Q: What does r²SCAN+rVV10 give for the ligand transfer O* + Hhfac → O-H* + hfac*, which hands hfac to a top Hf atom (originally bonded to 6 O) on bare monoclinic HfO2(-111) (1.31 nm² cell) (remark: not checked against measurements)?
A: The E_ads of the reactant prior to reaction (more negative = stronger binding) is -1.38 eV, the reaction energy relative to the separated reactants is -2.60 eV and the reaction energy (from the separated reactants to the product, in the surface's lowest form found) is -3.23 eV.

Task: estimate the RPBE//r²SCAN+rVV10 result for the reaction O-H* + InEt3 → O-InEt2* + C2H6 (first ligand exchange) on hydroxylated rutile SnO2(110) (4.7 terminal OH nm⁻², 4.7 bridging OH nm⁻²) (1.29 nm² supercell) (remark: not checked against measurements; other bonds change too; sensitive to the slab's thickness).
Answer: adsorption energy before reaction, E(adsorbed) − E(separated) 0.71 eV, reaction energy ΔE, separated reactants → separated products -1.08 eV, energy change from separated reactants to products still adsorbed on the surface -0.88 eV and desorption energy of the gas-phase product -0.20 eV

Task: estimate the rev-vdW-DF2//r²SCAN+rVV10 result for the etch step HCl(g) → Cl (on 1 Ir) + H (on 1 O) (HCl splitting its H-Cl bond, starting over Ir and O) on Ir(111), with a quarter layer of O in fcc hollows (2×2) (1.02 nm² cell) (remark: not checked against measurements).
Answer: E_ads of the reactant prior to reaction (more negative = stronger binding) -0.50 eV and reaction energy relative to the separated reactants -1.04 eV

Q: What does rev-vdW-DF2//r²SCAN+rVV10 give for the reaction PH3(g) → PH2* + H* (dissociative adsorption) at the two atoms of one dimer (bare Si and bare Si) on Si(001)-(2×1) with all other surface sites capped by Cl (2.36 nm² supercell) (remark: not checked against measurements)?
A: The adsorption energy before reaction, E(adsorbed) − E(separated) is -1.36 eV and the reaction energy from separated reactants to product is -2.33 eV.

Q: What does RPBE//r²SCAN+rVV10 give for the reaction N-H* + SiMe2(NMe2)2 → N-SiMe(NMe2)2* + CH4 (first ligand exchange) on β-Si3N4(0001) with 6.0 NH2 and 6.0 NH per nm² (1.50 nm² cell) (remark: not checked against measurements)?
A: The adsorption energy before reaction, E(adsorbed) − E(separated) is 0.31 eV, the reaction energy ΔE, separated reactants → separated products is 0.07 eV, the energy change from separated reactants to products still adsorbed on the surface is 0.21 eV and the desorption energy of the gas-phase product is -0.14 eV.

Task: estimate the r²SCAN+rVV10 result for the etch step HF(g) → F (on 2 Cu) + H (on 2 Cu) (HF breaking its H-F bond) on bare Cu(100) (1.01 nm² cell) (remark: not checked against measurements).
Answer: E_ads of the reactant prior to reaction (more negative = stronger binding) -0.25 eV and reaction energy relative to the separated reactants -0.75 eV

Q: What does RPBE//r²SCAN+rVV10 give for the reaction SiCl2(g) → SiCl2* (addition to dangling bonds; the Si atom bridges the two sites) at two neighbouring atoms of a step's edge (bare C and bare C) on otherwise hydrogen-covered (0001) face of 4H-SiC with bilayer steps (2.62 nm² supercell) (remark: not checked against measurements; one of the step's bonds has already formed; other bonds change too)?
A: The adsorption energy before reaction, E(adsorbed) − E(separated) is -1.38 eV.

Task: estimate the rev-vdW-DF2//r²SCAN+rVV10 result for the etch step (*O)2Si(CH3)2 + HCl(g) → (*O)SiCl(CH3)2 + *OH (HCl breaking the Si-O back bond) on amorphous SiO2 slab with 4.1 Si-bound CH3 groups per nm² of surface (Si site, starting coordination 2 O (1.64, 1.65 Å) + 2 C (1.84, 1.85 Å), rupture of the 1.65 Å bond, lateral cell area 1.45 nm²) (remark: not checked against measurements; one patch of a glass that a learned potential made; one site of one small amorphous model).
Answer: E_ads = E(surface + reactant) − E(surface) − E(reactant) -0.31 eV and reaction energy E_rxn of product formation at the best site located, referenced to infinitely separated reactants -0.84 eV